Simulation summary

Ba2IrCu in R3m, +0.75% biaxial strain in the (0001) plane | DFT (PBEsol) (remark: without LO-TO splitting) | highest optical phonon frequency at Γ 186 cm⁻¹
intermetallic Ti10CdIn in C2/m, monoclinic, -1% [100] uniaxial strain | r2SCAN meta-GGA (remark: without LO-TO splitting) | highest optical phonon frequency at Γ 264 cm⁻¹